Simulation summary

| compound | symmetry | system | measured | theory | EA [eV] |
|---|---|---|---|---|---|
| Bi1 Mg3 Sb1(0001) | P3m1, no. 156 | top layer a half-occupied layer of Mg, then Sb, from the bulk band edges | - | r2SCAN+rVV10 | 3.3 |
| Ba3Mn2PtO9 | R-3m | (10-11) surface, ending in half a plane of BaO over Ba, from the bulk band edges | - | r2SCAN+U | 2.3 |
| Gd5Y3O12 | I212121 | (011) surface, ending in GdO3 over GdY, GdO3 and O, from the bulk band edges | - | DFT (r2SCAN) | 0.7 |
| H2 O2 Sr1(101) | Pnma, no. 62 | top layer a half-occupied layer of O, then 2 H, from the bulk band edges | - | DFT (r2SCAN) | 0.9 |
| wittichenite BiCu₃S₃(010) | - | top layer CuS, then Cu, from the bulk band edges | - | DFT (r2SCAN) | 4.2 |
| tetragonal PbTiO3 | P4mm | (100) surface, ending in half a plane of PbO over TiO2, from the bulk band edges | - | hybrid DFT (HSE06) | 2.5 |
| Ca1 O6 Sr2 Te1(101̄) | P2₁/c, no. 14 | top layer O, then O and O, from the bulk band edges | - | DFT (r2SCAN) | 2.2 |
| O5 Ta2(100) | Pmmn, no. 59 | top layer O5 Ta2, then O5 Ta2, from the bulk band edges | O5 Ta2 (phase not stated): electron affinity 3.3 eV | hybrid DFT (HSE06) | 3.8 |
| tetragonal perovskite SrTaO₂N(110) | - | top layer O, then Ta₂N₂, from the bulk band edges | - | hybrid DFT (HSE06) | 4.0 |
| Cu2 Ge1 O3(010) | Cc, no. 9 | top layer O, then Cu, from the bulk band edges | - | hybrid DFT (HSE06) | 4.3 |
| Al1 As3 Sr3(001) | Cmce, no. 64 | top layer Sr, then 2 Sr, from the bulk band edges | - | r2SCAN+rVV10 | 2.3 |
| S3 Si1 Sr1(001) | C2/m, no. 12 | top layer SrS₃, then 2 Si, from the bulk band edges | - | hybrid DFT (HSE06) | 2.1 |